Calculated properties

Formula & Symmetry & System & experimental value & Functional & Remark & Result \\
\hline
ScSbTe & Pnma & (010) slab, d_slab = 8.1 Å & - & PBEsol & - & work function 4.54 eV \\
calcium iridium oxide (CaIrO₃) & P6₃22 & vanadium on the Ir site, 1-in-6 replacement & - & HSE06 & - & substitution energy -6.47 eV \\
manganese germanide (Mn₁₂Ge₅) & R32 & neutral Ge vacancy (VGe) (11-fold site), supercell of 34 atoms & - & PBEsol & doubtful & density of states within about 0.4 eV of the Fermi level 1.055 states/eV per atom; spin polarisation near the Fermi level 11.41 %; net spin moment of the cell 37.46 μB; largest spin moment on one atom 2.138 μB \\
Fe₂Co₃Ni₂ intermetallic & C2/m & (100) slab, d_slab = 7.7 Å & - & TM & - & work function 4.22 eV \\
calcium lead telluride (Ca₄PbTe₅) & I4/mmm & - & - & HISS & - & computed band gap 1.87 eV \\
iron silicide (Fe₅Si₃) & P6₃/mcm & - & ordered moment 1.05 μB (D8_8 (Mn5Si3 type), for Fe, 0 K, 4d site) & r2SCAN+rVV10 & - & density of states within about 0.4 eV of the Fermi level 0.689 states/eV per atom; spin polarisation near the Fermi level -60.40 %; largest spin moment on one atom 2.275 μB \\
MgHf₂Ni₂ intermetallic & P4/mbm & (100) slab, d_slab = 14.4 Å & - & PBEsol & - & surface energy 2.10 J/m2 \\
indium chromium oxide (InCrO₂) & R3̄m & - & - & LDA & - & net moment 0.73 μB/atom \\
Ni₂SeTe₂ & P1̄ & - & - & PBEsol+DMFT & - & largest lasting moment of a d shell in the paramagnet 0.078 μB; largest instantaneous moment of a d shell 1.029 μB; mass enhancement of the quasiparticles 1.215 \\
zirconium sulfide (Zr₅S₂) & C2/c & (001) slab, d_slab = 12.7 Å & - & r2SCAN+SOC & - & work function 3.49 eV \\
Mg6CdZnS8 & P4/mmm & neutral Mg vacancy (site 2 of 3), 32-atom cell & - & r2SCAN & - & mean outward shift of the defect site's first shell of neighbours 0.074 Å; largest shift of a host atom 0.131 Å \\
beryllium zinc sulfide (BeZnS₂) & I4̄2d & (110) slab, d_slab = 7.2 Å & - & HSE06 & - & computed smallest direct gap 4.585 eV \\